La2Cu2Cd (Cmmm) / linear response in r²SCAN / electron-phonon mass enhancement parameter λ at the r2SCAN level, after any spin-orbit coupling correction: 0.75
Zr3C2S (P63/mmc) / linear response in r²SCAN / electron-phonon mass enhancement parameter λ at the r2SCAN level, after any spin-orbit coupling correction: 0.18